First-principles data

Ta monomer at a close-packed step on Al(100) by r²SCAN+rVV10 (remark: this method missed its lab check on barriers; the adatom is metastable, as it's lower once it enters or rearranges the surface; it may sink or react before it hops) -> energy barrier for hops parallel to the step, at its lower edge 0.369 eV, E_a for step descent by hopping (initial state at the upper step edge) 2.077 eV, exchange barrier for interlayer transport down the step, measured from the upper-edge site 0.023 eV